Computed values

We ran rev-vdW-DF2 on the reaction CHCHC* → CHC* + CH* on Rh(111) precovered with 4.0 N per nm² (1.01 nm² cell) (remark: not checked against measurements) and found that its surface reaction energy ΔE, each adsorbate in its own cell is 0.27 eV.

We ran ωB97M-V/SMD//B3LYP-D4 with 12 explicit outer waters on the dissociation of [AsO(OH)<sub>2</sub>]⁻ into [AsO<sub>2</sub>(OH)]²⁻ and H⁺ in water (remark: this method missed its lab check; the method's mean absolute error on like measurements is 1.6 log units) and found that its pKa (25 °C) is 14.2 and its ΔG° of reaction at 25 °C is 80.9 kJ/mol.

We ran DD-PBE0 on N_O in amorphous In-Ga-Zn-O (In:Ga:Zn = 2:3:1) (O site, defect-free cell: d(O–Ga) = 1.91 Å, d(O–Zn) = 1.95, 1.98 Å, d(O–In) = 2.20 Å) (remark: a learned potential made the glass; not checked against measurements, and a related check on crystals missed; a single hole may be bound too weakly; one site in one model; includes a lasting rearrangement of the glass) and found that its correlation energy U including structural relaxation is -0.77 eV.

We ran RPBE//r²SCAN+rVV10 on the reaction Si-H* + SiHCl3 → Si-SiHCl2* + HCl (ligand exchange on a hydrogen-ended surface) on Si(100)-(2×1) with H-Si-Si-H surface dimers (1.18 nm² surface cell) (remark: not checked against measurements) and found that its transition-state energy relative to the adsorbed state is 2.38 eV, its saddle-point energy relative to the separated reactants is 2.62 eV, its E<sub>a</sub>,rev (from adsorbed products) is 1.33 eV and its overall reaction barrier, maximum energy rise from any state to a subsequent state, including product desorption is 2.62 eV.

We ran rev-vdW-DF2 on isolated ruthenium adatom on an unsupported 2H-WSe<sub>2</sub> monolayer (remark: the same atoms are lower as another defect; not checked against measurements) and found that its binding energy of the free neutral atom to the sheet (positive if bound) is 2.53 eV.

When the gas-phase reaction Cr(hfac)3 → Cr(hfac)2 + hfac (hfac: hexafluoroacetylacetonato) is calculated with PBE0-D3(BJ) (remark: not checked against measurements), the bond dissociation enthalpy (BDE) at 298 K is 323.1 kJ/mol and the entropy of reaction, ΔS<sub>rxn</sub> (T = 298 K, P = 1 bar) is 239 J/(mol K).

We ran r²SCAN ΔSCF on an O atom (neighbours Zn at 1.98 Å (which has 4 O), Zn at 1.99 Å (4 O), In at 2.08 Å (5 O), In at 2.38 Å (4 O); 3.69 Å from the defect) at an O vacancy holding one H (charge -1; as H on metal; the missing O was bonded to 3 In and 1 Zn; nearest metals In at 1.7 Å, Zn at 2.0 Å, In at 2.5 Å, In at 2.7 Å and In at 2.8 Å) in amorphous InGaZnO<sub>4</sub> with a low mass density of 5.53 g cm⁻³ (remark: not checked against measurements; a learned potential made the glass; it may ionize in a larger cell; metals trap two of the electrons, and in HSE06 such forms are almost never as stable as charge +1; without the cell's charged background, about 0.2 eV higher per unit of positive charge) and found that its E<sub>B</sub>(O 1s) − ⟨E<sub>B</sub>(O 1s, defect-free film)⟩ is -0.59 eV.

We ran PBEsol (partly with r²SCAN force constants) + T-matrix and Boltzmann transport on Ta on C's site in 3C-SiC (F-43m) (charge +1, Ta relaxed off the site, no free-carrier scattering, 1e20 defects/cm³) (remark: the same calculation in r2SCAN missed its lab check on dopants that give free carriers; the defect's scattering is probably a little low; may not be converged in the phonon mesh; from a small supercell, whose images affect the defect strongly) and found that its lattice thermal conductivity κ<sub>L</sub> at 200 K is 142 W/m·K, its lattice thermal conductivity κ<sub>L</sub> at 400 K is 101 W/m·K and its lattice thermal conductivity κ<sub>L</sub> at 600 K is 80.4 W/m·K.